Calculated properties

According to AM05, orthorhombic ZnPbHgSnS$_4$ (Pmm2) (remark: doubtful: it includes the strain energy of another functional's geometry) has an energy of mixing from Pb2HgSnS4 and Zn2HgSnS4 in the Pmm2 structure of 40.46 meV/atom.